First-principles data

We ran r2SCAN meta-GGA on C on O's site next to W on Hf's site in monoclinic HfO2 (P21/c) (charge -2, at a 4-fold site of O, C1 symmetry) and found that its C–W bond length at the defect is 2.020 Å and its total magnetic moment (spin contribution) is 2 μ_B.